Simulation summary

| Formula | Case | Method | Remark | Static relative permittivity εr normal to c at constant strain | Static dielectric constant along c at fixed strain |
|---|---|---|---|---|---|
| lutetium-doped wurtzite GaN (4.17% of cation sites) | zero pressure, one Ga46Lu2N48 SQS | hybrid DFT (HSE06) | not checked against measurements | 9.41 | 10.52 |
| wurtzite-structure AlN containing 16.7 at.% boron and 16.7 at.% yttrium relative to total cations | zero pressure, one Al32B8Y8N48 SQS | r²SCAN+rVV10 | - | 10.67 | 13.03 |
| indium-doped wurtzite GaN (16.7% of cation sites) | (0001)-oriented film at -3% biaxial strain, single Ga40In8N48 special quasirandom structure | DFT-PBEsol | not checked against measurements | 10.02 | 11.50 |
| gallium-doped wurtzite Al0.67Sc0.33N (16.7% of cation sites) | zero pressure, one Al24Sc16Ga8N48 SQS | DFT (LDA) | - | 10.09 | 13.71 |
| wurtzite-structure GaN containing 33.3 at.% calcium and 16.7 at.% tantalum relative to total cations | zero pressure, one Ga24Ca16Ta8N48 SQS | r²SCAN+rVV10 | not checked against measurements | 12.99 | 14.33 |
| gadolinium-doped wurtzite Ga0.75Sc0.25N (4.17% of cation sites) | zero pressure, one Ga34Sc12Gd2N48 SQS | DFT (r2SCAN) | not checked against measurements | 10.79 | 13.16 |
| wurtzite-structure GaN containing 16.7 at.% calcium and 16.7 at.% silicon relative to total cations | zero pressure, one Ga32Ca8Si8N48 SQS | hybrid DFT (HSE06) | not checked against measurements | 10.40 | 12.05 |
| wurtzite AlN with Sr on 4.17% of the cation sites and Sn on 4.17% of the cation sites | stress-free, one quasi-random Al44Sr2Sn2N48 cell | DFT (LDA) | - | 8.64 | 10.87 |
| boron-doped wurtzite AlN (8.33% of cation sites) | zero pressure, one Al44B4N48 SQS | r²SCAN+rVV10 | - | 8.15 | 9.61 |
| wurtzite-structure AlN containing 4.17 at.% magnesium and 4.17 at.% germanium relative to total cations | zero pressure, one Al44Mg2Ge2N48 SQS | r²SCAN+rVV10 | - | 7.84 | 9.22 |
| wurtzite GaN with Zr on 6.25% of the cation sites and compensating vacancies on 2.08% of the cation sites | stress-free, one quasi-random Ga44Zr3N48 cell | DFT-PBEsol | not checked against measurements | 10.79 | 12.28 |
| wurtzite-structure AlN containing 12.5 at.% indium and 12.5 at.% lanthanum relative to total cations | zero pressure, one Al36In6La6N48 SQS | DFT-PBEsol | - | 11.63 | 14.01 |
| wurtzite AlN co-doped with Ti on 8.33% of cation sites and C on 8.33% of anion sites | zero pressure, one Al44Ti4C4N44 SQS | r²SCAN+rVV10 | - | 8.62 | 10.86 |
| gadolinium-doped wurtzite AlN (33.3% of cation sites) | (0001)-oriented film at +3% biaxial strain, single Al32Gd16N48 special quasirandom structure | DFT (r2SCAN) | not checked against measurements | 11.80 | 15.31 |
| wurtzite-structure GaN containing 8.33 at.% strontium and 8.33 at.% silicon relative to total cations | zero pressure, one Ga40Sr4Si4N48 SQS | r²SCAN+rVV10 | not checked against measurements | 10.47 | 12.28 |
| yttrium-doped wurtzite GaN (33.3% of cation sites) | (0001)-oriented film at +2% biaxial strain, single Ga32Y16N48 special quasirandom structure | DFT (LDA) | not checked against measurements | 12.39 | 16.87 |
| wurtzite-structure AlN containing 12.5 at.% lithium and 12.5 at.% phosphorus relative to total cations | zero pressure, one Al36Li6P6N48 SQS | DFT (r2SCAN) | - | 9.39 | 11.08 |
| wurtzite GaN with Ca on 4.17% of the cation sites and Hf on 4.17% of the cation sites | stress-free, one quasi-random Ga44Ca2Hf2N48 cell | r²SCAN+rVV10 | not checked against measurements | 9.86 | 11.22 |